| formula | symmetry | theory | result |
|---|---|---|---|
| C26H22N4O4 | P-1, No. 2 | r²SCAN+rVV10 | electron density of states mass 6.8 m_e; effective density of conduction states at 300 K 4.5e+20 per cm³; distance to the next conduction band 1.05 eV; hole mass 0.89 m_e; hole density of states mass 2.1 m_e; effective density of valence states at 300 K 7.8e+19 per cm³ |
| Ba2 F8 Pb1 | Cm, No. 8 | DFT-r2SCAN | electron density of states mass 1.2 m_e; effective density of conduction states at 300 K 3.1e+19 per cm³; hole mass 24 m_e; hole density of states mass 25 m_e; effective density of valence states at 300 K 3.1e+21 per cm³; distance to the next valence band 0.00 eV |
| Mg1 Na2 Se6 Zr2 | C2/m, No. 12 | r²SCAN+rVV10 | electron density of states mass 1.1 m_e; effective density of conduction states at 300 K 2.9e+19 per cm³; distance to the next conduction band 0.32 eV; hole mass 0.60 m_e; hole density of states mass 1.5 m_e; effective density of valence states at 300 K 4.4e+19 per cm³ |
| K1 Li1 Se3 Zr1 | P21/m, No. 11 | r²SCAN+rVV10 | electron density of states mass 2.2 m_e; effective density of conduction states at 300 K 8.3e+19 per cm³; distance to the next conduction band 0.24 eV; hole mass 0.84 m_e; hole density of states mass 3.4 m_e; effective density of valence states at 300 K 1.5e+20 per cm³ |
| C24H20N2O10 | P1 | r²SCAN+rVV10 | electron density of states mass 5.8 m_e; effective density of conduction states at 300 K 3.5e+20 per cm³; distance to the next conduction band 0.14 eV; hole mass 23 m_e; hole density of states mass 12 m_e; effective density of valence states at 300 K 9.9e+20 per cm³ |
| Co1 Na2 O3 | C2/m, No. 12 | r²SCAN+U | electron density of states mass 3.9 m_e; effective density of conduction states at 300 K 1.9e+20 per cm³; distance to the next conduction band of its spin 0.11 eV; hole mass 3.2 m_e; hole density of states mass 3.2 m_e; effective density of valence states at 300 K 1.4e+20 per cm³ |
| In2 Mg1 Te4 | R-3m, No. 166 | r²SCAN+rVV10 | electron density of states mass 0.12 m_e; effective density of conduction states at 300 K 1e+18 per cm³; distance to the next conduction band 0.87 eV; hole mass 1.4 m_e; hole density of states mass 5.7 m_e; effective density of valence states at 300 K 3.4e+20 per cm³ |
| C22H28I2N4Ni | P-1 | r²SCAN+rVV10 | electron density of states mass 14 m_e; effective density of conduction states at 300 K 1.4e+21 per cm³; distance to the next conduction band 0.71 eV; hole density of states mass 17 m_e; effective density of valence states at 300 K 1.8e+21 per cm³; distance to the next valence band 0.05 eV |